We ran transition-state theory on r2SCAN+rVV10 on MoCl5 adsorbed on a full inhibitor layer of bis(dimethylamino)dimethylsilane (bound by SiMe2(NMe2)2 + H* → SiC4H12N* + C2H7N; 1.7 per nm²), less one molecule per cell, on amorphous HfO2 with 6.7 OH/nm² (1.19 nm² supercell, gas pressure 10 Pa) (remark: not checked against measurements; its electronic state is in doubt; one patch of a glass that a learned potential made; with estimated vibrations) and found that its log10 of the equilibrium fractional coverage by the intact molecule, ignoring reactions (400 °C) is -8.3.
When bis(ethylbenzene)molybdenum adsorbed on α-cristobalite SiO2(101) with 4.9 Si-H per nm² (1.63 nm² cell, gas at 10 Pa) is calculated with transition-state theory on r2SCAN+rVV10 (remark: not checked against measurements), the log10 of the equilibrium fractional coverage by the intact molecule, ignoring reactions (250 °C) is -9.3.
When bis(cyclopentadienyl)nickel adsorbed on a full inhibitor layer of aniline (bound by aniline → C6H6N* + ½ H2; 5.4 per nm²), less one molecule per cell, on bare Cu(111) (1.48 nm² cell, gas at 10 Pa) is calculated with transition-state theory on optB88-vdW//r2SCAN+rVV10 (remark: not checked against measurements; with estimated vibrations), the log10 of the equilibrium fractional coverage by the intact molecule, ignoring reactions (250 °C) is -6.5.
When tricarbonyl(trimethylenemethane)ruthenium adsorbed on a full inhibitor layer of butylsilane (bound by SiH3(nBu) → SiC4H11* + ½ H2; 5.6 per nm²) on bare TiN(100) slab (1.78 nm² supercell, gas pressure 10 Pa) is calculated with transition-state theory on optB88-vdW//r2SCAN+rVV10 (remark: not checked against measurements; its electronic state is in doubt; with estimated vibrations), the log10 of the equilibrium fractional coverage by the intact molecule, ignoring reactions (250 °C) is -10.4.
We ran transition-state theory on rev-vdW-DF2//r2SCAN+rVV10 on bis(cyclopentadienyl)dimethylhafnium adsorbed on a full inhibitor layer of trimethoxy(propyl)silane (bound by Si(nPr)(OMe)3 → SiC6H15O3* + ½ H2; 1.9 per nm²), less one molecule per cell, on clean ruthenium (0001) surface (1.57 nm² supercell, gas pressure 10 Pa) (remark: not checked against measurements; with estimated vibrations) and found that its log10 of the equilibrium fractional coverage by the intact molecule, ignoring reactions (250 °C) is -1.5.
We ran transition-state theory on r2SCAN+rVV10 on tetrakis(dimethylamido)molybdenum adsorbed on amorphous WO3 slab with a surface OH density of 4.1 per nm², modeling the native oxide on tungsten (1.46 nm² supercell, gas pressure 10 Pa) (remark: not checked against measurements; one patch of a glass that a learned potential made) and found that its log10 of the equilibrium fractional coverage by the intact molecule, ignoring reactions (250 °C) is -0.1.
We ran transition-state theory on rev-vdW-DF2//r2SCAN+rVV10 on tricarbonyl(cycloheptatriene)molybdenum adsorbed on a full inhibitor layer of butanal (bound by butanal → C4H7O* + ½ H2; 4.0 per nm²) on bare W(110) (1.48 nm² cell, gas at 10 Pa) (remark: not checked against measurements; with estimated vibrations) and found that its log10 of the equilibrium fractional coverage by the intact molecule, ignoring reactions (250 °C) is -10.6.
We ran transition-state theory on optB88-vdW//r2SCAN+rVV10 on (cyclopentadienyl)indium adsorbed on a full inhibitor layer of aniline (bound by aniline + OH* → C6H6N* + H2O; 4.5 per nm²), less one molecule per cell, on amorphous Al2O3 with 7.2 OH per nm² (1.11 nm² cell, gas at 10 Pa) (remark: not checked against measurements; one patch of a glass that a learned potential made; the slab has a lower form; with estimated vibrations) and found that its log10 of the equilibrium fractional coverage by the intact molecule, ignoring reactions (250 °C) is -7.7.
We ran transition-state theory on optB88-vdW//r2SCAN+rVV10 on tricarbonyl(2,3-dimethylbutadiene)ruthenium adsorbed on bare NiAl(110) (0.92 nm² cell, gas at 10 Pa) (remark: not checked against measurements; the adsorbed molecule has a nearly broken bond) and found that its log10 of the equilibrium fractional coverage by the intact molecule, ignoring reactions (250 °C) is -5.0.
When HfCl4 adsorbed on a full inhibitor layer of 3-hexyne (bound by hexyne → C6H9* + ½ H2; 3.2 per nm²), less one molecule per cell, on bare cubic TaN(100), distorted (1.54 nm² cell, gas at 10 Pa) is calculated with transition-state theory on optB88-vdW//r2SCAN+rVV10 (remark: not checked against measurements; it binds more strongly between the inhibitors; its electronic state is in doubt; the ideal slab's distortion is peculiar to this cell; with estimated vibrations), the log10 of the equilibrium fractional coverage by the intact molecule, ignoring reactions (250 °C) is -3.9.
When H2 adsorbed on Si(100)-(2×1), with one H on each dimer atom, carrying the product of Ru(PhEt)(Et-chd) → Ru(PhEt)* + Et-chd (1.18 nm² supercell, gas pressure 10 Pa) is calculated with transition-state theory on rev-vdW-DF2//r2SCAN+rVV10 (remark: not checked against measurements; the precursor's own reaction is doubtful), the log10 of the equilibrium fractional coverage by the intact molecule, ignoring reactions (250 °C) is -7.3.
When bis(acetylacetonato)dicarbonylruthenium adsorbed on wurtzite CoO(0001) with 5.7 bridging OH per nm² (a model of cobalt's native oxide) (1.40 nm² cell, gas at 10 Pa) is calculated with transition-state theory on HSE06-D3(BJ)//r2SCAN+rVV10 (remark: not checked against measurements; a lower, reacted state exists), the log10 of the equilibrium fractional coverage by the intact molecule, ignoring reactions (250 °C) is -5.7.